Crystal, System, Functional, Remark, "ICOHP(S-Ni), mean for added S bonded to 4 Ni [eV]", Mean sulfur–nickel bond order (ICOBI) for added sulfur bound to 4 Ni
"Ni(111) slab, initially bare, with S surface coverage of 14.4 atoms per square nanometre", 0.62 nm² surface cell, r²SCAN+rVV10, "a rebuilt layer, which a real surface needn't reach; from a provisional projection; its electronic state is in doubt", -2.51, 0.39